First-principles data

Ti2NbSb (Ama2), -1.5% biaxial strain in the (001) plane | GGA-PBEsol | volume: 17.2 Å³/atom
TiPd2Al (P63/mmc) | r²SCAN | volume: 15.8 Å³/atom
MgSbTe2I (C2/m) | mBEEF | volume: 34.4 Å³/atom
HfGa12 intermetallic (Fm-3m) | PET-OMAD-S (machine-learned potential) | elastic constant C11: 29.60 GPa | elastic constant C12: 66.52 GPa | elastic constant C44: 21.20 GPa